Simulation summary

C on the Se sublattice in 2D Janus WSSe (2H, free-standing monolayer)
functional: rev-vdW-DF2
remark: such values missed their lab check
trap level E_t − E_v (0/-): 1.18 eV
trap depth E_c − E_t (0/-): 0.57 eV
Fermi-level position of the 0/-1 charge-state transition, with the vacuum level as zero: -4.46 eV
trap level E_t − E_v (-/2-): 2.28 eV
trap depth E_c − E_t (-/2-): -0.53 eV
Fermi-level position of the -1/-2 charge-state transition, with the vacuum level as zero: -3.36 eV

amorphous InGaZnO₄, In atom (bonded to 5 O and 1 H; to 6 O without the defect; 2.03 Å from the defect) at an O vacancy holding one H (charge -1; as H on metal; the missing O was bonded to 2 In and 2 Zn; nearest metals Zn at 1.6 Å, Zn at 2.2 Å, In at 2.3 Å, In at 2.6 Å and Zn at 3.1 Å)
functional: HSE06 on r²SCAN geometries
remark: such values missed their lab check, which had only other elements; a learned potential made the glass; it may ionize in a larger cell; metals trap two of the electrons, and in HSE06 such forms are almost never as stable as charge +1; includes a lasting rearrangement of the glass
¹¹⁵In NQCC (C_Q): 262 MHz

clean NiSi(010) (Pnma setting, b the shortest axis), surface Ni atom (bonded to 4 Si, and to F of the adsorbate; 0.2 Å above the adsorbate-free surface's top heavy atom) beside reacted MoF6 (split into F4Mo (on Ni and Si) and 2 × F (on Si)), coverage 0.89 per nm²
functional: PBEsol ΔSCF on r²SCAN+rVV10 geometries
remark: its lab check passed, but had no case like this; the thin slab distorts; the surface is metastable, as it has a lower form; other products may be lower
binding energy offset of the nickel 2p3/2 photoemission peak from the substrate's own peak: -0.60 eV

diamond cubic Si (space group Fd-3m), B on Si's site next to Pt on Si's site, charge 0, spin 1/2, about C3v symmetry, nucleus: Si with 4 Si at 2.35 to 2.37 Å, 6.14 Å from the atom with the most spin, mean of 3 alike
functional: PBEsol on HSE06 geometries
net spin within the atom's Voronoi cell: 0.031 electrons

amorphous ZrO₂/amorphous Al₂O₃ heterostructure, Al atom (bonded to 5 O at 1.83 to 1.95 Å; 4.4 Å from the defect's centre; 1.0 Å into the amorphous Al2O3 from the interface) at interstitial H (charge +1; 2.2 Å into the amorphous Al2O3 from the interface) in a stack
functional: PBEsol ΔSCF on HSE06 geometries
remark: atoms' shifts narrowly missed their lab check; one small model of the interface; includes a wider rearrangement of the stack; the frozen core made Al's shifts 12% off in test molecules
Al 2p BE shift (reference: mean peak position inside the amorphous Al₂O₃, defect absent): 0.34 eV
Al 2p initial-state shift with respect to the average binding energy in the interior of the amorphous Al₂O₃ without the defect: 0.64 eV
final-state contribution to the Al 2p core-level shift relative to the mean line inside defect-free amorphous Al₂O₃: -0.30 eV

N vacancy in a stack of orthorhombic Hf0.5Zr0.5O2 between TiN(111) electrodes with 5.6 more O per nm², 1.1 Å inside the electrode from interface 1, at a site bonded to 6 Ti, 6.3×10¹³ per cm²
functional: PBEsol
remark: one site in one model; not checked against measurements
formation energy at the Fermi energy of the electrode, using the N₂ molecule as the chemical potential reference: 3.57 eV

the gas-phase oxidative addition PtCl2(CO) + H2O → PtH(OH)Cl2(CO)
functional: transition-state theory with Eckart tunneling on r²SCAN-D4//ωB97X-D3(BJ)
remark: the same calculation in ωB97M-V missed its lab check on rates; may be far slower at low pressure; the pair may be trapped as a complex
log₁₀[k_∞(100 °C)/(cm³ molec⁻¹ s⁻¹)]: -22.1
log₁₀[k_∞(200 °C)/(cm³ molec⁻¹ s⁻¹)]: -20.3
log₁₀[k_∞(300 °C)/(cm³ molec⁻¹ s⁻¹)]: -19.0
log₁₀[k_∞(400 °C)/(cm³ molec⁻¹ s⁻¹)]: -18.1

the gas-phase dissociative ionization e⁻ + GeH(NMe2) → Ge(NMe2)⁺ + H + 2 e⁻
functional: B2GP-PLYP-D3(BJ)//ωB97X-D3(BJ)
remark: not checked against measurements
thermodynamic threshold energy at 0 K: 9.26 eV

amorphous SiO₂ with 4.1 OH per 100 Å² of surface, reaction C2H3O2* + H* → AcOH at a full inhibitor layer of acetic acid (bound by AcOH + OH* → C2H3O2* + H2O; 3.4 per nm²), 1.45 nm² cell
functional: transition-state theory on rev-vdW-DF2//r²SCAN+rVV10
remark: r2SCAN+rVV10 missed its lab check on layers' densities and losses; one patch of a glass that a learned potential made; the slab has a lower form
forward Arrhenius activation energy at 250 °C: 1.28 eV
log10[k₊ (s⁻¹)] for the forward reaction at 250 °C: 0.8
log10 of the back-reaction rate constant in s⁻¹ at 250 °C: 6.6
k_B T² d ln k_des/dT for the gaseous product at 250 °C: 0.61 eV
250 °C desorption rate constant of the gaseous product, as log10(k/s⁻¹): 11.2

adsorbed CH₃F on Ir(211)
functional: rev-vdW-DF2
remark: this method missed its lab check on binding energies
adsorption Gibbs free energy ΔG_ads(T, p) at T = 200 °C and p = 10 Pa, harmonic approximation: 0.69 eV
adsorption Gibbs free energy ΔG_ads(T, p) at T = 300 °C and p = 10 Pa, harmonic approximation: 0.89 eV
adsorption Gibbs free energy ΔG_ads(T, p) at T = 400 °C and p = 10 Pa, harmonic approximation: 1.09 eV

interstitial H atom in the vicinity of the a-HfO₂/a-InGaZnO₄ interface, 1.0 Å into the amorphous InGaZnO4 from interface 2, bonded to 1 O at charge +1, bonded to 1 Hf + 2 Zn at charge -1, Fermi level at the VBM of amorphous InGaZnO4, against H2 molecules
functional: HISS
remark: one site in one model; not checked against measurements
formation energy of the defect with charge q = +1: -4.28 eV
formation energy of the defect with charge q = -1: 5.03 eV

PtAl2 (space group Fm-3m), interstitial O
functional: PBEsol
remark: not checked against measurements
ΔE_f relative to the most stable O site (Pt-rich limit set by E_f = 0 for a native defect): 0.24 eV
ΔE_f relative to the most stable O site (Al-rich limit set by E_f = 0 for a native defect): 1.43 eV
formation energy above that of the most favorable O site, for chemical potentials at the middle of their allowed range: 0.84 eV

Cu (space group Fm3̄m, no. 225), adsorbed atomic O on the (111) surface, unreconstructed, with the B step (close-packed, with a triangular microfacet), on the vicinal (332) surface with terraces 11.7 Å wide, one O per 7.6 Å of step, with O in the terrace's middle, in an hcp hollow, bonded to 3 Cu of the terrace
functional: r²SCAN+rVV10 on rescaled PBEsol geometries
remark: not checked against measurements
E − E(most stable terrace site): 0.10 eV

molybdenum–ruthenium neutral-atom pair in isolation, lowest electronic state found, spin-unrestricted
functional: scalar-relativistic MP2
remark: unlike r2SCAN's
N_α − N_β at R = 0.45 Å: 2
N_α − N_β at R = 0.5 Å: 2

the second transition state in the aqueous cleavage of the Si-H bond of Si(OSiH3)3-H (a cluster model of silicon's native oxide) by water (helped by ethylenediamine), 3 further explicit waters, etchant at 1 mol/L, associative path; at this point: Si-H breaks and 2 H transfers
functional: ωB97M-V/SMD//B3LYP-D4
Wiberg bond index (WBI) for the Si-H bond to the departing group: 0.23
central Si atomic charge (IAO): 1.81 e
partial charge on the leaving hydrogen from intrinsic atomic orbital analysis: -0.29 e

gas-phase dissociative ionization e⁻ + AlH2(nBu) → AlH(nBu)⁺ + H + 2 e⁻
functional: r²SCAN-D4//ωB97X-D3(BJ)
remark: not checked against measurements
thermodynamic threshold energy at 0 K: 9.48 eV

gaseous NHCHCHNH, 10 Pa in 100 Pa of N2
functional: unimolecular rate theory on CCSD(T)//PBE0-D3(BJ)
remark: the same calculation in ωB97M-V missed its lab check on main-group rates; faster routes may be missing
upper bound on the total one-step unimolecular decomposition rate constant, as log10(k/s⁻¹), at 100 °C: -36.3
upper bound on the total one-step unimolecular decomposition rate constant, as log10(k/s⁻¹), at 200 °C: -25.0
upper bound on the total one-step unimolecular decomposition rate constant, as log10(k/s⁻¹), at 300 °C: -17.6
upper bound on the total one-step unimolecular decomposition rate constant, as log10(k/s⁻¹), at 400 °C: -12.5

benzene adsorbed on Ru(0001), with a quarter layer of O in hcp hollows (2×2), coverage 0.99 per nm², intact
functional: r²SCAN+rVV10
remark: not checked against measurements
adsorption energy (negative if bound): -1.16 eV

SiC (space group P6₃mc, no. 186), 4H polytype, in compression along [2-1-10], other stresses relaxed
functional: r2SCAN
energy increase ΔE over the unstrained state at 12% compressive strain: 294.9 meV atom⁻¹
energy increase ΔE over the unstrained state at 14% compressive strain: 418.2 meV atom⁻¹
energy increase ΔE over the unstrained state at 16% compressive strain: 569.1 meV atom⁻¹

e + RhFCl₂ → F + RhCl₂+ + 2e (dissociative ionization, gas phase)
functional: B2GP-PLYP-D3(BJ)//ωB97X-D3(BJ)
remark: not checked against measurements; a ground state's spin is unsure
thermodynamic threshold energy at 0 K: 12.82 eV

Langmuir–Hinshelwood step Pt(CH₂CHCH₂)* + H* → Pt* + CH₃CHCH₂* over Si-terminated PtSi(011) (b < a < c cell)
functional: harmonic transition-state theory on r²SCAN+rVV10//rev-vdW-DF2
remark: the same calculation in rev-vdW-DF2 missed its lab check on barriers; the saddle is mainly another motion than the bond's breaking
log10 of the forward rate constant in s⁻¹ at 200 °C, per site at unit coverages: -5.7
log10 of the forward rate constant in s⁻¹ at 300 °C, per site at unit coverages: -2.4
log10 of the forward rate constant in s⁻¹ at 400 °C, per site at unit coverages: -0.1
log10 of the reverse rate constant in s⁻¹ at 300 °C, per site at unit coverages: 3.1

amorphous oxide with a metal composition of In:Ga:Zn = 1:2:1, In atom (with a share of the trapped electrons; neighbours O at 2.14, 2.17, 2.28, 2.37 and 2.40 Å; nearest metal In at 2.81 Å; 2.97 Å from the defect) at interstitial H (charge -1; as a hydroxyl; nearest metals Zn at 2.3 Å, Zn at 2.4 Å, Ga at 2.5 Å, In at 2.7 Å and In at 3.0 Å)
functional: r2SCAN
remark: a learned potential made the glass; metals trap two of the electrons, and in HSE06 such forms are almost never as stable as charge +1
defect-induced increase in the s-electron population of the atom's sphere: 0.08

inward hopping of H atoms at the stepped (321) facet of Mo, the most weakly bound atom of an adsorbed layer of 14.4 H atoms/nm² (8 per cell), with the others left on the surface, from its most stable site on the surface to that up to 2.15 Å deep, no tunneling
functional: rev-vdW-DF2 + harmonic transition-state theory
remark: not checked against measurements
log₁₀(k/s⁻¹) at 200 °C: 3.1
log₁₀(k/s⁻¹) at 300 °C: 4.9
log₁₀(k/s⁻¹) at 400 °C: 6.1

gaseous TeOF2, name: difluorooxotellurium
functional: binary-encounter-Bethe (BEB) theory on Hartree-Fock orbitals with an ωB97M-V threshold
remark: not checked against measurements
Maxwellian electron-impact ionization rate coefficient at T_e = 2 eV: 5.2e-17 m³/s
Maxwellian electron-impact ionization rate coefficient at T_e = 3 eV: 5.7e-16 m³/s
Maxwellian electron-impact ionization rate coefficient at T_e = 5 eV: 4.9e-15 m³/s
Maxwellian electron-impact ionization rate coefficient at T_e = 10 eV: 3.3e-14 m³/s

*Al(CH₃)₃Cl → *Al(CH₃)₃ + *Cl over Rh(111)
functional: r²SCAN+rVV10//rev-vdW-DF2
remark: this method puts whole depositions too far uphill; a pose with a barely broken bond is lower; the slab's lower magnetic state isn't used
ΔE_rxn (species adsorbed separately): -1.56 eV

near-interface carbon interstitial in SiO₂/4H-SiC(112̄0), 0.8 Å into the amorphous SiO2 from interface 1, bonded to 1 C + 1 O at charge +2, bonded to 1 C + 1 O + 1 Si at charge 0, Fermi level at the VBM of 4H-SiC, against graphite
functional: HISS
remark: one site in one model; not checked against measurements
formation energy of the defect with charge q = +2: -1.84 eV
formation energy of the defect with charge q = +1: 0.42 eV
formation energy of the defect with charge q = 0: 1.30 eV

F interstitial in amorphous In-Zn-O (In:Zn = 1:2), at a site where it rests at charge -1 as a fluoride ion, with F bonded to Zn at 2.00 Å, Zn at 2.35 Å, Zn at 2.36 Å, Fermi level at the conduction band minimum, against ½F2
functional: HISS
remark: a learned potential made the glass; not checked against measurements; one site in one model
formation energy at charge -1: -3.80 eV

wurtzite Al₀.₇₅Sc₀.₂₅N doped with 2.08% In on the cation sites, stress-free, one quasi-random Al35Sc12InN48 cell, uniform polarization reversal through the layered hexagonal structure
functional: PBEsol
remark: the same calculation in r2SCAN+rVV10 missed its lab check; real films switch at far lower fields
theoretical intrinsic coercivity from the steepest slope of the polarization-reversal path, forward: 14.4 MV/cm
intrinsic E_c from the steepest slope of the path (backward): 13.7 MV/cm

O atom loss from gaseous FeOF₂ to form FeF₂
functional: ωB97M-V//ωB97X-D3(BJ)
remark: not checked against measurements; unsure, as CCSD(T) disagrees; the double hybrid and the other functionals disagree
D_0: 1.85 eV

bare W(110), MoOF4 adsorbed on a full inhibitor layer of aniline (bound by aniline → C6H6N* + ½ H2; 2.0 per nm²), less one molecule per cell,, 1.48 nm² cell, gas at 10 Pa
functional: transition-state theory on optB88-vdW//r²SCAN+rVV10
remark: not checked against measurements; with estimated vibrations
base-10 logarithm of the equilibrium fractional coverage of the intact adsorbate at 400 °C, without reactions: 0.0

GeSi₃ (space group P4̄m2, no. 115), Hf(Si), an ordered alloy, on the 2g site with 2 Si + 2 Ge neighbours at a mean 2.38 Å
functional: DD-RSH-CAM
remark: a charge may not be stable; a further charge may be stable; this method missed its lab check
max. stable charge state q: 2 e
lowest stable defect charge state: 0.00 e

monoclinic HfO2 (space group P21/c), Mn on Hf's site, charge -1, spin 2, about C1 symmetry, nucleus: Hf with 7 O at 2.04 to 2.27 Å, 3.3 Å from the atom with the most spin
functional: DD-PBE0 on HSE06 geometries
remark: hardly checked against measurements for such a metal; the isotropic part lacks core polarization
A_iso(¹⁷⁷Hf): 2.59 MHz
¹⁷⁷Hf dipolar HFC A_dip (A∥ = A_iso + 2A_dip): 0.20 MHz